compound & space group & functional & E$_{form}$ [eV per atom] \\
\hline
KNa$_2$CrO$_4$ & I$\bar{4}$2m, #121 & DFT-PBEsol & -1.88 \\
Ga2SeS4 & I4/m & DFT-HSE06 & -0.45 \\